Cl at the Cu Σ11 (113) symmetric tilt GB with [1-10] tilt axis (fcc) (solute at the Cu site with the most free volume, 1 atom per 0.85 nm²) was studied in r2SCAN (remark: this method missed its lab check), where its segregation energy from substitutional solution in bulk copper (negative when the solute is bound) equals -0.38 eV.